Computed values

LDA gives AgH2OCl (Pmma, No. 51) (+2% isotropic strain within the (001) plane) an electron band mass of 0.36 m₀.

HSE06 predicts that CuInSbTe4 (Imma, No. 74) has a volume per atom of 30.5 Å³ per atom.

PBEsol predicts that TaMnPd6 (P4/mmm, No. 123) has a heat of formation of -0.41 eV per atom.

HSE06 gives MgZr2Pt9 (P4/mmm) (on the lattice of MgTi2Pt9) a mean density of states in a window of roughly ±0.4 eV centred on EF of 0.393 states/eV per atom.

PBEsol gives Ta7Co (Im-3m, No. 229) a volume per atom of 16.7 Å³ per atom.

optB86b-vdW gives C18H10Cl2Sb2O4 (P21/c, No. 14) a mean density of states in a window of roughly ±0.4 eV centred on EF of 0.059 states/eV per atom.

r²SCAN+rVV10 gives MgZrCoIn (F-43m) (on the lattice of MgZrIrIn) (remark: doubtful) a largest on-site spin moment of 0.000 μB.

PBEsol predicts that CuZnF5 (C2/m, No. 12) (keeping the CuHgF5 lattice) has a mean density of states in a window of roughly ±0.2 eV centred on EF of 0.257 states/eV per atom, a spin polarization around the Fermi energy of 35.61 % and a largest on-site spin moment of 0.595 μB.

SevenNet-0 (machine-learned potential) predicts that Sc5Mn4Cu (P4/mmm, No. 123) has a second-order elastic constant C44 of 16.22 GPa, a Poisson's ratio (Voigt–Reuss–Hill average) of 0.371, a polycrystalline longitudinal sound velocity of 3.993 km s⁻¹, a transverse elastic wave velocity in the polycrystal of 1.808 km s⁻¹ and an elastic-constant Debye temperature TD of 238.8 K.

HISS gives Ga2In2As3Sb (P3m1, No. 156) (remark: doubtful) a calculated E_gap of 0.33 eV.

HISS predicts that Ru6PtNi2 (P-3m1, No. 164) has a volume per atom of 12.9 Å³ per atom.

HSE06 gives CdH12TeO9 (R3, No. 146) (at 3 GPa) an a-axis length of 9.098 angstrom, a cell parameter along the c axis of 8.644 angstrom, a mass density of 3.184 g/cm^3, a mean nearest-neighbour distance of 1.161 angstrom, a shortest bond length from Cd to its first coordination sphere of 2.270 angstrom and a maximum first-shell bond length around cadmium of 2.302 angstrom.